First-principles data

Compound	Space group	Functional	Result
BaPdTe (barium palladium telluride)	P$\bar{6}$m2	PBEsol	density of states within about 0.4 eV of the Fermi level 0.194 states/eV per atom
Pb$_{3}$S$_{2}$Te	P$\bar{1}$	SCAN+rVV10	calculated widest gap near the Fermi level 0.762 eV; calculated gap between filled and empty levels 0.762 eV